One impact of a neutral 50 eV Ar atom on SiO2 α-quartz (0001) with 9.7 geminal Si–OH per nm², following replacement of 6.3 OH per nm² with F (incident along the normal, aimed at a point 0.1 Å from the highest Si atom, on a line that passes 1.10 Å from F 0.1 Å above the top and 1.50 Å from O 0.4 Å below the top, slab at 0 K, depths below the host's highest atom, negative above it) was studied in r2SCAN molecular dynamics (remark: one trajectory, not a mean), where its ΔE_pot(t = 27.9 fs) equals 15.28 eV, its ΔE_pot(t = 47 fs) equals 23.10 eV, its ΔE_pot(t = 68 fs) equals 31.13 eV, its ΔE_pot(t = 92 fs) equals 29.83 eV, its ΔE_pot(t = 141.5 fs) equals 26.58 eV and its ΔE_pot(t = 165.5 fs) equals 26.76 eV.
Within r2SCAN molecular dynamics, one impact of a neutral 25 eV Ar atom on monoclinic HfO2(-111) after fluorination to a coverage of 18.3 F/nm² (polar angle 55° from the surface normal, flight line 1.61 Å from F 1.2 Å over the top and 1.79 Å from F 0.3 Å over the top, slab temperature 0 K, depth = distance below the highest host atom, negative if above) (remark: one trajectory, not a mean) is found to have a ΔE_pot(t = 1.2 fs) of -0.02 eV, a ΔE_pot(t = 7.1 fs) of 0.02 eV, a ΔE_pot(t = 13 fs) of 0.10 eV, a ΔE_pot(t = 18.9 fs) of 0.16 eV, a ΔE_pot(t = 24.9 fs) of 0.31 eV and a ΔE_pot(t = 30.8 fs) of 1.52 eV.